Computed values

r2SCAN+rVV10 run on unsupported 6-cation-layer (010) slab cleaved from ferroelectric o-ZrO₂ (Pca21), polar axis along [001], (1×2) surface cell, no adsorbates (remark: not checked against measurements) finished: projection of the mid-slab polar displacement onto its bulk direction, normalized by the bulk magnitude = 43 %, modulus of the in-plane polar displacement uIP (cations relative to anions, slab centre) = 0.124 Å, magnitude of the out-of-plane cation–anion polar displacement at the film center = 0.002 Å